mBEEF run on orthorhombic Cu2O2Sr (No. 70), Cu-site Ga (GaCu), 1 in 12 (remark: doubtful: it includes the strain energy of another functional's geometry) finished: substitution energy = 0.01 eV
LDA run on Cs2PdH2 (Pnnm), Pt substituting for Pd, 1 in 6 (remark: doubtful: it includes the strain energy of another functional's geometry) finished: substitution energy = -0.25 eV
vdW-DF2 run on trigonal MgS4Se2Zn5 (No. 156), Se-site Cl (ClSe) (next to 3 Mg and 1 Zn), 1 in 6 (remark: doubtful: it includes the strain energy of another functional's geometry) finished: substitution energy = 0.01 eV
r²SCAN run on Ge5Si9C2 (Pm), In substituting for Si (site 4 of 9), 1 in 18 finished: substitution energy = 1.34 eV
PBEsol run on tetragonal Ag3Sc2 (No. 139), Ag-site Cd (CdAg) (next to 9 Ag and 5 Sc), 1 in 15 finished: substitution energy = 0.11 eV
PBEsol run on trigonal Ca9O2Sn3 (No. 164), Ca-site Cd (CdCa) (14-fold site), 1 in 18 finished: substitution energy = 1.83 eV
r²SCAN run on cubic InNiRuZr (No. 216), Zr-site Hf (HfZr), 1 in 8 finished: substitution energy = -0.05 eV
rVV10 run on trigonal Ga2InSe2Te (No. 156), Te-site S (STe) (site 2 of 2), 1 in 8 finished: substitution energy = -0.74 eV
PET-OMat-S (machine-learned potential) run on AgP3O8 (C2/m), Pt substituting for Ag, 1 in 4 finished: substitution energy = 2.86 eV
BEEF-vdW run on monoclinic ZnMoO4 (zinc molybdate) (No. 12), O-site F (FO) (site 3 of 5), 1 in 16 (remark: doubtful: it includes the strain energy of another functional's geometry) finished: substitution energy = 0.49 eV
PET-OMat-S+D3(BJ) (machine-learned potential) run on HfSe3 (P21/m), Re substituting for Se (site 1 of 3), 1 in 24 finished: substitution energy = 2.15 eV
optB86b-vdW run on orthorhombic Al6Mn (No. 63), Al-site Li (LiAl) (site 1 of 3), 1 in 24 (remark: doubtful: it includes the strain energy of another functional's geometry) finished: substitution energy = 0.51 eV
PET-MAD-S 1.6 (machine-learned potential) run on hexagonal N4Nb3Zr (No. 187), N-site F (FN) (next to 6 Nb), 1 in 16 finished: substitution energy = 0.80 eV
HSE06 run on monoclinic CuIr5MoW5 (No. 6), W-site Ta (TaW) (site 5 of 5), 1 in 10 finished: substitution energy = -0.73 eV
HSE06 run on Hf3N2O3 (Cmc21), P substituting for N (3-fold site), 1 in 8 (remark: doubtful: it includes the strain energy of another functional's geometry) finished: substitution energy = 2.90 eV
PBEsol run on YNi2Zn3 (P6/mmm), Lu substituting for Y, 1 in 6 finished: substitution energy = 0.14 eV
SevenNet-0 (machine-learned potential) run on tetragonal BeCdGeO4 (No. 82), Ge-site Pb (PbGe), 1 in 5 finished: substitution energy = 3.83 eV
MACE-MPA-0 (machine-learned potential) run on triclinic F3O4PSn3 (No. 1), O-site N (NO) (1-fold site), 1 in 12 finished: substitution energy = 4.07 eV
optB86b-vdW run on orthorhombic LaTaO4 (lanthanum tantalate) (No. 36), Ta-site Y (YTa), 1 in 4 (remark: doubtful: it includes the strain energy of another functional's geometry) finished: substitution energy = 2.86 eV
mBEEF run on OSbSe, Sb-site S (SSb) in a sheet, 1 in 10 (remark: doubtful: it includes the strain energy of another functional's geometry) finished: substitution energy = 2.00 eV
MACE-MPA-0 (machine-learned potential) run on tetragonal CdIn2O4 (cadmium indate) (No. 141), In-site Pd (PdIn), 1 in 8 finished: substitution energy = 3.48 eV
PET-OMat-S+D3(BJ) (machine-learned potential) run on trigonal HfS6Sn2 (No. 164), S-site Br (BrS) (site 1 of 3), 1 in 24 finished: substitution energy = -0.11 eV
r²SCAN run on TiAl3-type InPd3 (No. 139), Pd-site Ni (NiPd) (site 1 of 2), 1 in 24 finished: substitution energy = 0.70 eV
PBEsol+D3(BJ) run on trigonal CdNa2STe (No. 156), Cd-site Hg (HgCd), 1 in 9 (remark: doubtful: it includes the strain energy of another functional's geometry) finished: substitution energy = 0.42 eV